Simulation summary

phosphorus diffusion along the Σ5 (310)[001] symmetric tilt grain boundary in fcc copper was studied in r2SCAN meta-GGA (remark: this method missed its lab check), where its migration barrier of the pair of substitutional P and a vacancy on Cu sites (along [001]) equals 0.74 eV, its migration barrier of the pair of substitutional P and a vacancy on Cu sites (along [1-30]) equals 1.18 eV and its migration barrier of the P interstitial or interstitialcy (along [001]) equals 0.53 eV.